DFT results

compound  system  method  remark  result
saddle point for S migration into the Si-terminated (111) surface of CoSi2  2.0 S atoms/nm², between its most stable site up to 2.58 Å deep and that 2.58 to 5.16 Å deep  rev-vdW-DF2  the saddle leads to a state with a displaced host atom  vertical offset of S above the highest atoms of the clean substrate -4.66 Å; shortest S–Co distance 2.03 Å; S Bader charge -1.29 e
the gas-phase dissociative ionization e⁻ + ZnCl(NMe2) → ZnCl + NMe2⁺ (rearranged) + 2 e⁻  -  r2SCAN-D4//ωB97X-D3(BJ)  not checked against measurements  thermodynamic threshold (T = 0 K) 8.60 eV
two-layer stack of HfS2 over GaS in parallel orientation with interlayer slip from AbbA BcA to AbbA CaB  sites lettered from the bottom, anions in capitals, strained to a common lattice  rev-vdW-DF2  not checked against measurements  peak interlayer shear stress (out of AbbA BcA stacking) 350 MPa
amorphous In-Ga oxide (In:Ga = 1:1)  O atom (neighbours Ga at 1.90 Å (which has 3 O), In at 2.10 Å (6 O), In at 2.17 Å (6 O); 2.13 Å from the defect) at an O vacancy (charge 0; the missing O was bonded to 1 In and 2 Ga; nearest metals Ga at 1.5 Å, Ga at 1.7 Å, In at 2.3 Å, In at 3.5 Å and In at 3.6 Å), 1 eV broadening, energy scale calibrated to ZnO's measured peak  LAK with a full core hole on r2SCAN geometries  such values missed their lab check; a learned potential made the glass  oxygen K-edge photoabsorption onset (defined by σ reaching 0.25 Mb) 530.99 eV; normalized first moment of the O K-edge XAS spectrum over 528–548 eV 538.42 eV; O K-edge XAS peak position (1st of 4 peaks) 533.1 eV; energy of the 2nd of 4 peaks in the O K-edge XANES 537.4 eV; oxygen K-edge NEXAFS peak position (3rd peak out of 4) 539.7 eV; O K-edge XAS peak position (4th of 4 peaks) 545.4 eV
amorphous In-Ga-Zn-O (In:Ga:Zn = 5:1:3)  Ga atom (bonded to 4 O; 2.74 Å from the defect) at interstitial H (charge -1; as a hydroxyl; nearest metals Zn at 2.6 Å, Zn at 2.6 Å, In at 2.6 Å, In at 2.6 Å and Ga at 2.7 Å)  LAK on r2SCAN geometries  such values missed their lab check; a learned potential made the glass; metals trap two of the electrons, and in HSE06 such forms are almost never as stable as charge +1; includes a lasting rearrangement of the glass  nuclear quadrupole coupling constant C_Q of ⁷¹Ga -7.7 MHz
(Mg, Si)-codoped w-GaN with Mg on 16.7% and Si on 16.7% of cation sites  (0001) film at +2% biaxial strain, one quasi-random Ga32Mg8Si8N48 cell, uniform polarization reversal through the layered hexagonal structure  PBEsol  the same calculation in r2SCAN+rVV10 missed its lab check; real films switch at far lower fields  homogeneous-switching coercive field from the path's steepest slope, forward 33.3 MV/cm; intrinsic coercive field from the maximum slope of the switching path, backward 33.5 MV/cm
indium gallium oxide (amorphous, 2 In per 1 Ga)  In atom (bonded to 5 O; 2.86 Å from the defect) at an O vacancy holding two H (charge +2; as one H on metal and a hydroxyl; the missing O was bonded to 2 In and 2 Ga; nearest metals Ga at 1.9 Å, In at 2.2 Å, In at 2.3 Å, Ga at 3.3 Å and Ga at 3.5 Å)  LAK on r2SCAN geometries  such values missed their lab check, which had only other elements; a learned potential made the glass  ¹¹⁵In quadrupolar coupling constant C_Q -158 MHz
IGZO  primary knock-on oxygen atom, layered, Ga/Zn-ordered structure, axes b < a < c, bonded to 2 Ga and 2 Zn, 182-atom cell at 0 K, kicked along [-0.03 -1 -0.16], 44° from pointing at a bonded neighbour, on a line that passes 0.7 Å from the Ga atom 3.9 Å ahead, one trajectory after a recoil of 17.2 eV  RPBE on r2SCAN geometries  not checked against measurements  stored energy of the relaxed damage 5.72 eV